r2SCAN+rVV10 gives a (001)-oriented SrRhGa surface (#139) a surface energy of 0.44 J/m².
GGA-PBE predicts that a (001)-oriented LiBa₂Pt₂ surface (#71) has a surface energy of 0.42 J/m².
r2SCAN+rVV10 predicts that a (2-1-11)-oriented AgTi₂TaS₆ surface (#162) has a surface energy of 0.60 J/m².
r2SCAN+rVV10 predicts that a (001)-oriented BaMgPt surface (#129) has a surface energy of 0.33 J/m².
r2SCAN+rVV10 gives a (110)-oriented La₂IrAu surface (#225) a surface energy of 0.93 J/m².
r²SCAN predicts that a (112)-oriented D023 ZrAl₃ surface has a surface energy of 1.70 J/m².
r2SCAN+rVV10 predicts that a (110)-oriented Ba₂ZnN₂ surface (#139) has a surface energy of 0.55 J/m².
r²SCAN gives the (110) surface of YRuAl (Cmcm) a surface energy of 1.30 J/m².
r²SCAN predicts that the (221) surface of B2 LuIr (Pm-3m) has a surface energy of 2.01 J/m².
r²SCAN predicts that a (103)-oriented CaRuSi₃ surface (#107) has a surface energy of 1.34 J/m².
GGA-PBE predicts that a (10-13)-oriented BaY₂Au₃Si₃ surface (#187) has a surface energy of 0.92 J/m².
r2SCAN+rVV10 predicts that a (001)-oriented Ba₂Ru₃ZnP₄ surface (#132) (different surface termination) has a surface energy of 1.09 J/m².
r²SCAN predicts that the (210) surface of Au2Pb (Fd-3m) has a surface energy of 0.68 J/m².
r2SCAN+rVV10 predicts that the (001) surface of Y2HgS4 (P-1) (another cut) has a surface energy of 1.63 J/m².
r2SCAN+rVV10 predicts that a (11-1)-oriented InSbO₄ surface (#13) has a surface energy of 1.34 J/m².
r2SCAN+rVV10 gives a (100)-oriented K₂CaRuH₆ surface (#225) a surface energy of 0.75 J/m².